Computed values

otherwise clean GaAs(110) surface, reaction CH3* + H* → CH4(g) (recombinative desorption) at two bonded surface atoms (Ga-CH3 and Sb-H), lateral cell area of 1.35 nm² / r2SCAN+rVV10 (remark: not checked against measurements) / reaction energy to the separated products -0.45 eV / pre-desorption reaction energy (to adsorbed products) -0.63 eV / desorption energy of the volatile product 0.18 eV
a-In-Ga-O (cation ratio In:Ga = 1:1), In atom (bonded to 6 O; 2.94 Å from the defect) at an O vacancy holding two H (charge +2; as one H on metal and a hydroxyl; the missing O was bonded to 3 Ga; nearest metals Ga at 1.9 Å, Ga at 2.0 Å, Ga at 2.4 Å, In at 3.3 Å and Ga at 3.3 Å) / LAK on r2SCAN geometries (remark: such values missed their lab check, which had only other elements; a learned potential made the glass; the sign means little, as η is near 1) / ¹¹⁵In quadrupolar coupling constant C_Q 68 MHz
a free-standing (101) film of 5 cation layers cut from tetragonal (P42/nmc) Hf0.5Zr0.5O2, indexed on a 3.6 × 3.6 × 5.2 Å cell, Hf and Zr in alternate planes, with 4 × (O replaced by NH) on each face per 45 Å² cell / r2SCAN+rVV10 (remark: not checked against measurements; sensitive to the arrangement of H) / relative change in interlayer spacing from the bulk value for cation layers 1 and 2 (layer 1 at the face with the higher vacuum level) -2.1 % / relative change in interlayer spacing from the bulk value for cation layers 2 and 3 (layer 1 at the face with the higher vacuum level) 1.4 % / relative change in interlayer spacing from the bulk value for cation layers 3 and 4 (layer 1 at the face with the higher vacuum level) 1.6 % / relative change in interlayer spacing from the bulk value for cation layers 4 and 5 (layer 1 at the face with the higher vacuum level) -1.9 %
α-cristobalite SiO2(101) with 4.9 single silanols per nm², Sn atom (bonded to 2 Cl, and to O of the surface) of intact adsorbed SnCl2, coverage 0.61 per nm² / HSE06 ΔSCF on r2SCAN+rVV10 geometries (remark: its lab check passed, but had no case like this; its calibration, in a metal, may not carry over) / Sn 3d5/2 binding energy (referenced to the vacuum level of the adsorbate-free surface, calibrated to one measured line) 493.30 eV
third transition state for H3PO4-assisted hydrolysis of the Si–N bond in the silicon nitride cluster model SiF3-NHSi(NH2)3 in aqueous solution, 3 further explicit waters, etchant at 1 mol/L, associative path; at this point: H transfer / B3LYP-D4/C-PCM / Si–N distance to the leaving group 1.807 Å / magnitude of the imaginary vibrational frequency 748 cm^-1
amorphous In-Zn oxide (In:Zn = 2:1), O atom (neighbours In at 2.07 Å (which has 5 O), In at 2.08 Å (6 O), In at 2.08 Å (5 O)), defect-free, quenched sample 5, 1 eV broadening, energy scale calibrated to ZnO's measured peak / r2SCAN with half a core hole (remark: such values missed their lab check; a learned potential made the glass) / leading-edge position of the O K-edge XAS at σ_abs = 0.25 Mb 531.40 eV / spectral centroid Ec of the oxygen K-edge absorption in the range 528 to 548 eV 538.50 eV / energy of the 1st of 4 peaks in the oxygen K-edge X-ray absorption spectrum 533.5 eV / energy of the 2nd of 4 maxima in the oxygen K-edge X-ray absorption spectrum 536.6 eV / O K-edge photoabsorption peak location (no. 3 of 4) 539.4 eV / E_peak (O K-edge XAS, peak 4 of 4) 543.8 eV
SiMe3Cl adsorbed on fluorinated MgO(111), with 13.1 bridging F per nm², coverage 1.09 × 10¹⁴ cm⁻², molecular state / r2SCAN+rVV10 / net charge of the adsorbed species by Bader partitioning 0.02 e / vacuum level shift upon adsorption -0.33 eV
Sb-doped 2H-MoSe2 (P63/mmc) with 2.08% of Se sites substituted (6.7×10²⁰ cm⁻³), layered bulk, neutral dopants in a periodic supercell, undoped r2SCAN+rVV10 lattice parameters, without SOC / LAK on r2SCAN+rVV10 geometries (remark: the same calculation in HSE06 missed its lab check; the sampled k-points may miss some valleys) / optical effective mass m*_opt of the dopant-free host with as many holes and a uniform neutralizing background 0.993 m₀ / ħω_p (unscreened, undoped host with jellium background, equal hole density) 0.967 eV
Ga on Ta's site in amorphous TaC, mean over sites / RPBE on r2SCAN geometries (remark: not checked against measurements; a learned potential made the glass) / substitution energy relative to bulk Ga and bulk Ta 2.76 eV
one Cl atom replacing one O atom in amorphous In-Ga-Zn oxide (In:Ga:Zn atomic ratio 4:2:3) / HISS (remark: a learned potential made the glass; not checked against measurements; some of the neutral vacancies are shallow in r2SCAN, and may ionise in a larger cell) / standard deviation over sites of the Fermi level, counted upwards from the conduction band minimum, at which the ion takes two electrons and parts into a neutral O vacancy and a distant ion (charge +1) 0.13 eV
hydroxylated monoclinic HfO2(-111) with 2.3 terminal and 2.3 bridging OH/nm², reaction O-H* + Cu(acac)2 → O-Cu(acac)* + Hacac (first ligand exchange), lateral cell area of 1.31 nm² / r2SCAN+rVV10 (remark: this method missed its lab check on barriers; a higher saddle may lie on the way; a lower path may exist; crowded by its periodic images) / activation barrier relative to the adsorbed state 1.21 eV / relative energy of the transition state (zero = separated reactants) -1.25 eV / activation energy of the reverse reaction starting from the adsorbed products 0.12 eV
a-In–Ga–Zn–O with cation ratio In:Ga:Zn = 2:1:2, O atom (bonded to 2 In and 1 Zn; 3.97 Å from the defect) at interstitial H (charge +1; as a hydroxyl; nearest metals Ga at 2.4 Å, Zn at 2.4 Å, Ga at 2.9 Å, Zn at 3.0 Å and In at 3.3 Å) / HSE06 on r2SCAN geometries (remark: such values missed their lab check; a learned potential made the glass) / ¹⁷O QCC (C_Q) 5.43 MHz